First-principles data

| compound | space group | functional | tuned share of exact exchange at short range [%] | spread of the Wannier function that it's tuned on [Å²] |
|---|---|---|---|---|
| Sc2ZnS4 thiospinel | - | an optimally tuned hybrid (PBE-based) | 30.7 | 2.20 |
| InCdSbTe | R3m | an optimally tuned hybrid (PBE-based) | 25.3 | 4.64 |
| Sc4Ba3O9 | R-3 | an optimally tuned hybrid (PBE-based) | 24.5 | 1.76 |
| CuNbN2 | R-3m | an optimally tuned hybrid (PBE-based) | 20.0 | 1.70 |
| Ca2SrP2 | P-3m1 | an optimally tuned hybrid (PBE-based) | 27.7 | 3.17 |
| orthorhombic InS | Pnnm | an optimally tuned hybrid (PBE-based) | 23.3 | 2.70 |
| Mg2SeS | R-3m | an optimally tuned hybrid (PBE-based) | 37.1 | 2.26 |
| MgCu2GeTe4 | I-42m | an optimally tuned hybrid (PBE-based) | 32.2 | 3.04 |
| zinc-blende CdSe | F-43m | an optimally tuned hybrid (PBE-based) | 31.9 | 2.90 |
| BiY3S6 | P21/m | an optimally tuned hybrid (PBE-based) | 27.4 | 2.44 |
| double perovskite MoZnBa2O6 | - | an optimally tuned hybrid (PBE-based) | 18.2 | 1.59 |
| ScY3O6 | Ia-3 | an optimally tuned hybrid (PBE-based) | 26.8 | 1.18 |